With harmonic transition-state theory on optB88-vdW//rev-vdW-DF2, we obtain for the surface reaction Al(CH₃)₂(ads) + CoCl₂(ads) → Al(CH₃)₂Cl(ads) + CoCl(ads) on Al/Co-terminated CoAl(110) (remark: the same calculation in rev-vdW-DF2 missed its lab check on barriers; the saddle has no imaginary mode on a rigid slab; close to its periodic image, so may depend on the cell's size; a lower path, on which other bonds change too, may exist; the barrier may be too low, as DFT didn't follow the whole path) a base-10 logarithm of the per-site forward rate constant in s⁻¹ at 200 °C and unit coverages of 8.5, a base-10 logarithm of the per-site forward rate constant in s⁻¹ at 300 °C and unit coverages of 9.1 and a base-10 logarithm of the per-site forward rate constant in s⁻¹ at 400 °C and unit coverages of 9.5.
With CCSD(T)//PBE0-D3(BJ), we obtain for the gas-phase reaction BiH3 + H2O → BiH2(OH) + H2 (remark: not checked against measurements) a reaction enthalpy change, ΔH_rxn (298 K) of 26.7 kJ/mol.
With LAK on r²SCAN geometries, we obtain for a Ga atom (bonded to 4 O; 2.53 Å from the defect) at an O vacancy holding one H (charge -1; as H on metal; the missing O was bonded to 3 In; nearest metals In at 1.5 Å, In at 2.2 Å, Ga at 2.5 Å, In at 2.7 Å and In at 3.5 Å) in amorphous InGaZnO_x (In/Ga/Zn molar ratio 3/1/2) (remark: such values missed their lab check; a learned potential made the glass; it may ionize in a larger cell; metals trap two of the electrons, and in HSE06 such forms are almost never as stable as charge +1; includes a lasting rearrangement of the glass) a ⁷¹Ga QCC (C_Q) of 28.2 MHz.
Calculations on Rh3/W(110) (without surface reaction) with PBEsol (remark: the same calculation in r2SCAN+rVV10 missed its lab check) yield an energy of the heaped or upright form less the flat-lying form of 3.81 eV.